Calculated properties

| crystal | symmetry | case | functional | remark | result |
|---|---|---|---|---|---|
| K2LiSb | #63 | - | PBEsol+D3 | - | calculated band-gap energy 0.78 eV |
| ZrTa5Mo6 | #12 | neutral molybdenum vacancy (VMo) (14-fold site), 24-atom cell, from the pure elements | optB88-vdW | doubtful: it includes the strain energy of another functional's geometry | E_f 2.64 eV |